DFT results

| Compound | Case | Functional | Remark | Result |
|---|---|---|---|---|
| Al/Nb co-substituted Sr4Ti3O10 (Ruddlesden-Popper phase, 1 Al and 1 Nb replacing Ti in 2 f.u.) | lowest arrangement found, stress-free, space group Cmmm | r²SCAN+rVV10 | not checked against measurements | average Nb–ligand bond length 1.975 Å; shortest bond distance involving niobium 1.968 Å; CN_eff(Nb) 6; Δr_max(Nb) from the ideal site 0.00 Å; Δr_max(O) from the ideal site 0.07 Å |
| t-KNbO3, 180° domain wall, (100) wall plane | at -2% biaxial strain across the polar axis | r²SCAN+rVV10 | - | mean Nb bond length in the bulk-like region of a domain 2.004 Å; mean K bond length in the bulk-like region of a domain 2.824 Å; mean bond distance around Nb atoms at the domain wall 2.004 Å; mean bond distance around K atoms at the domain wall 2.824 Å; average K bond length in the activated state for wall propagation 2.824 Å; average Nb bond length in the activated state for wall propagation 1.996 Å |